Calculated properties

VCo2Ga3 (P4/mmm), neutral Co-on-V antisite, 24-atom cell, from the pure elements by DFT (PBEsol) → formation energy 0.3 eV
V₄O₉N (P1), two dopants in close proximity by r²SCAN+D3(BJ) → M_tot per cell 2 μ_B, largest on-site spin moment 1.320 μ_B